r2SCAN+rVV10//rev-vdW-DF2 predicts that the surface reaction Ru(CH2CHCHCH2)* + O* ⟶ Ru(CH2CHCCH2)* + OH* on the Ru(10-15) slab (remark: the same calculation in rev-vdW-DF2 missed its lab check) has an E_TS − E_IS, with the reactants adsorbed separately as the initial state of 2.18 eV.
rev-vdW-DF2 predicts that the reaction MoH2(EtCp)2* + H* → MoH2(EtCp)* + EtCpH* on Mo(110) (EtCpH: 1-ethylcyclopentadiene) (remark: this method missed its lab check; a much lower path may exist; only an estimate, as no saddle converged) has an E_TS − E_IS, with the reactants adsorbed separately as the initial state of 2.47 eV.